First-principles data

PBEsol run on OH-terminated α-cristobalite SiO₂(101) with 4.9 single Si-OH groups per nm², band of the Si-O stretch of OH bonded to Si (mixed with the motion of the slab's own bonds; bend of OH bonded to Si; the higher in wavenumber of 2 such; 6 modes per cell) at the reacting site after the step Hf-O-H* + ZrCl4 → Hf-O-ZrCl3* + HCl (earlier: HfCl4 binds at O-H and loses Cl as HCl, then H2O replaces the grafted group's Cl with OH, releasing HCl (three times)), 1.6 nm² cell (remark: the product may have lower forms) finished: mean length of the bonds involved in the stretch = 1.627 Å
rev-vdW-DF2 run on clean β-Si₃N₄(0001) slab, band of the antisymmetric C-H stretch of CH3 bonded to Si (the higher in wavenumber of 2 such; 2 modes per cell) at the reacting site after the step SiMe3(NMe2) → SiMe3* + NMe2*, 1.5 nm² cell (remark: the product may have lower forms) finished: mean length of the bonds involved in the stretch = 1.093 Å
r2SCAN+rVV10 run on hydroxylated α-Al2O3(0001), with 15.3 bridging OH per nm², band of the antisymmetric Si-C stretch of CH3 bonded to Si (mixed with the rock of CH3 bonded to Si; one mode per cell) at the reacting site after the step O-H* + SiMe2(NMe2)2 → O-SiMe2(NMe2)* + HNMe2, 1.4 nm² cell (remark: the product may have lower forms) finished: mean length of the bonds involved in the stretch = 1.873 Å, longitudinal Cartesian force constant between the bonded atoms = 14.2 eV/Å², fraction of the band's vibrational character from the assigned motion = 37 %
r2SCAN+rVV10 run on Si₀.₅Ge₀.₅(100) in which the dimer Si carries OH and the dimer Ge carries H, alternating sides along the row, band of the symmetric Si-C stretch of CH3 bonded to Si (mixed with the symmetric Si-O stretch of O bonded to two Si; the higher in wavenumber of 2 such; one mode per cell) at the reacting site after the step O-H* + SiMe3(NMe2) → O-SiMe3* + HNMe2, 1.2 nm² cell (remark: one random arrangement of the alloy; the product may have lower forms) finished: mean length of the bonds involved in the stretch = 1.866 Å, longitudinal Cartesian force constant between the bonded atoms = 14.6 eV/Å², fraction of the band's vibrational character from the assigned motion = 51 %
r2SCAN+rVV10 run on Si(001)-2×1 with adsorbed H on all spectator sites, band of the antisymmetric Si-H stretch of SiH3 bonded to Si (2 modes per cell) at the reacting site after the step SiH3CH3(g) → SiH3* + CH3* (at the two atoms of one dimer (bare Si and bare Si)), 2.4 nm² cell (remark: the product may have lower forms) finished: mean length of the bonds involved in the stretch = 1.486 Å, longitudinal Cartesian force constant between the bonded atoms = 16.5 eV/Å²
PBEsol run on clean β-Ga₂O₃(010) slab, band of the antisymmetric C-H stretch of CH3 bonded to N (the higher in wavenumber of 2 such; 2 modes per cell) at the reacting site after the step SiMe3(NMe2) → SiMe3* + NMe2*, 1.4 nm² cell (remark: the product may have lower forms) finished: mean length of the bonds involved in the stretch = 1.102 Å
PBEsol run on hydroxylated m-HfO₂(1̄11) (2.3 terminal OH and 2.3 μ-OH per nm²), band of the C-F stretch of CF bonded to C and two F (one mode per cell) at the reacting site after the step OH* + CF3COOH → O2CCF3* + H2O, 1.3 nm² cell (remark: the product may have lower forms) finished: mean length of the bonds involved in the stretch = 1.341 Å
PBEsol run on bare rutile SnO2(110), band of the symmetric Hf-O stretch of O bonded to Hf and two Sn (mixed with the skeletal bend at Sn bonded to six O; one mode per cell) at the reacting site after the step HfCl4 → HfCl3* + Cl*, 1.3 nm² cell (remark: the product may have lower forms) finished: mean length of the bonds involved in the stretch = 2.034 Å
PBEsol run on amorphous InGaZnO4 with 6.9 OH per nm², band of the Ga-O stretch of OH bonded to Ga (mixed with the Al-C stretch of CH3 bonded to Al; the higher in wavenumber of 2 such; 2 modes per cell) at the reacting site after the step O-H* + O-AlMe2* → (O)2AlMe* + CH4 (earlier: AlMe3 monomer binds at O-H and loses Me as CH4), 1.2 nm² cell (remark: one small patch, and a learned potential made the glass; another conformer than in r2SCAN+rVV10; the product may have lower forms) finished: mean length of the bonds involved in the stretch = 1.780 Å
r2SCAN+rVV10 run on hydroxylated monoclinic ZrO₂(1̄11) (bridging OH density 4.5 nm⁻²), band of the Hf-Cl stretch of Cl bonded to Hf (one mode per cell) at the reacting site after the step O-HfCl3* + H2O → O-HfCl2(OH)* + HCl (earlier: HfCl4 binds at O-H and loses Cl as HCl), 1.3 nm² cell (remark: the product may have lower forms) finished: mean length of the bonds involved in the stretch = 2.384 Å, longitudinal Cartesian force constant between the bonded atoms = 10.8 eV/Å²
rev-vdW-DF2 run on GaAs(110), with one OH on each top Ga and one H on each top As, band of the O-H stretch of OH bonded to Ga (2 modes per cell) at the reacting site after the step O-H* + MoO2Cl2 → O-MoO2Cl* + HCl, 1.4 nm² cell (remark: the product may have lower forms) finished: mean length of the bonds involved in the stretch = 0.975 Å
r2SCAN+rVV10 run on clean Ru(0001), band of the antisymmetric Mo-F stretch of F bonded to Mo and Ru (mixed with the Ru-F stretch of F bonded to Mo and Ru; skeletal bend at Mo bonded to five F and three Ru; the lower in wavenumber of 2 such; one mode per cell) at the reacting site after the step MoF6 → MoF5* + F*, 1.0 nm² cell (remark: the product may have lower forms) finished: mean length of the bonds involved in the stretch = 2.105 Å, longitudinal Cartesian force constant between the bonded atoms = 3.8 eV/Å², fraction of the band's vibrational character from the assigned motion = 39 %